Calculated properties

I4/mmm In(001) on Ccce AuSn4(010) by r2SCAN+rVV10 → separation work 0.836 J m-2, shortest distance across the interface 2.83 Å, contact potential difference -0.336 eV